Simulation summary

At the HSE06 level, Nb8Co4SnSb3 [Cm] shows a density of states within about 0.4 eV of the Fermi level of 0.379 states/eV per atom.
According to LDA, Au2Cu3NiSn2 [Amm2] has a density of states within about 0.2 eV of the Fermi level of 0.400 states/eV per atom.
At the HSEsol level, RuIr7 [Fm-3m] shows a density of states within about 0.2 eV of the Fermi level of 0.685 states/eV per atom.
At the LDA level, Pt7Al [Fm-3m] (at 4 GPa) (remark: doubtful) shows a density of states within about 0.2 eV of the Fermi level of 1.023 states/eV per atom.
At the GGA-PBEsol level, N6Zn [C2] ((010)-plane biaxial strain: +2.4%) (remark: doubtful) shows a mean electron mass of 1.23 electron masses.
According to r²SCAN, Ti4NbMo3Fe4 [P2/m] has a density of states within about 0.4 eV of the Fermi level of 0.964 states/eV per atom.
At the SevenNet-l3i5 (machine-learned potential) level, CaCu2GeS2Te2 [P1] shows a volume of 24.6 Å³ per atom.
At the SCAN level, AlAs4Ga5N2 [Cm] shows a calculated band gap of 0.00 eV.